{"formula": "O-modified Al(110) (2.2 O nm⁻² added to the bare surface)", "case": "recoil ejection of O from the surface, one trajectory with 9.691 eV imparted along the outward normal to the topmost atom, O, held to the surface by 3 O-Al bonds, 0.90 nm² surface cell at 0 K", "xc": "r2SCAN molecular dynamics", "magnetisation integrated within the O's atomic spheres at t = 5.07 fs [Bohr magnetons]": 0.00, "magnetisation integrated within the O's atomic spheres at t = 10.69 fs [Bohr magnetons]": 0.00, "magnetisation integrated within the O's atomic spheres at t = 16.22 fs [Bohr magnetons]": 0.00, "magnetisation integrated within the O's atomic spheres at t = 24.2 fs [Bohr magnetons]": 0.98, "magnetisation integrated within the O's atomic spheres at t = 33.48 fs [Bohr magnetons]": 1.12, "magnetisation integrated within the O's atomic spheres at t = 44.23 fs [Bohr magnetons]": 1.23}